Within r2SCAN, an O atom (bonded to 3 In and 1 Zn; 3.08 Å from the defect) at an O vacancy (charge 0; the missing O was bonded to 2 In and 2 Zn; nearest metals In at 1.4 Å, Zn at 1.8 Å, In at 2.4 Å, Zn at 2.8 Å and In at 3.8 Å) in non-crystalline InGaZnO4 (remark: such values missed their lab check; a learned potential made the glass) is found to have an oxygen-17 quadrupolar coupling C_Q of -2.25 MHz and a quadrupolar asymmetry parameter η_Q of 0.80.